Simulation summary

Compound  Symmetry  System  Method  Result
In2Al2PAs3  Cm  -1.6% uniaxial strain along [010]  GLLB-SC  calculated Eg (direct) 1.690 eV
B2NAs  P-6m2, hexagonal  -  HSE06  calculated band gap Eg 0.65 eV
AuAg2Sn3  Fmm2, orthorhombic  -  PBE  calculated band gap Eg 0.00 eV
ordered AlP0.25As0.5Sb0.25  Pmm2, orthorhombic  +0.8% uniaxial strain parallel to [100]  PBE+D4  energy relative to the unstrained structure 0.497 meV/atom; uniaxial tensile stress (negative in compression) 0.827 GPa
SnSi2O6  C222, orthorhombic  in the unit cell of GeSi2O6  PBE0  calculated band gap Eg 5.95 eV
YSc2InN4  P2/m, monoclinic  +1% uniaxial strain parallel to [001]  HSE06  calculated band gap Eg 1.88 eV
SnSi2Ge3  Imm2, orthorhombic  +1% uniaxial strain parallel to [001]  r2SCAN  wavenumber of the lowest-lying optical phonon at the Brillouin zone centre (negative if imaginary) 73.73 cm-1
Fe2PtNi  P2/m, monoclinic  -  PBE  minimum distance from Ni to its nearest neighbors 2.602 Å; first-shell Ni bond distance (max.) 2.663 Å